Calculated properties

compound, symmetry, system, theory, long-wavelength refractive index (IPA), zero-frequency birefringence at the independent-particle level
ZnGaAlSiAs4, I-4, "gap: own, wavelength: 589, thickness: 500", "r2SCAN with independent particles and HSEsol's gap, at long wavelengths", 3.14, 0.001